pristine (-111) facet of m-HfO$_{2}$, recoil ejection of Hf from the surface, kick 25° from the outward normal at a random open azimuth to the Hf atom, which has 6 Hf-O bonds to the surface and lies 0.91 Å below the highest atom, 1.31 nm² cell at 0 K, one trajectory after a recoil of 28.91 eV, the departing fragment being the kicked atoms with any ligands that hung on them, less any that have broken away by r2SCAN molecular dynamics (remark: may be off, as the trajectory didn't conserve energy well) => μ of the departing fragment within its integration spheres at 304.28 fs 0.00 Bohr magnetons, μ of the departing fragment within its integration spheres at 346.73 fs 0.00 Bohr magnetons
a shorted capacitor of polar (Pca21) HfO2 (001) between Mo(110) electrodes, 8 cation planes thick, bcc Mo strained to fit the film, abrupt single-domain model, polarization counted from cubic fluorite, with 1/2 H added for each outermost cation at its top interface, polarized toward the top interface by RPBE on r2SCAN+rVV10 geometries (remark: the same calculation in HSE06 missed its lab check) => E$_{C}$ − E$_{F}$ at the interface that the polarisation points away from 1.79 eV, n-type Schottky barrier with polarisation pointing towards the interface 2.10 eV, Φ$_{p}$ (P pointing away from the interface) 2.79 eV, p-type SBH (polarization into the interface) 2.47 eV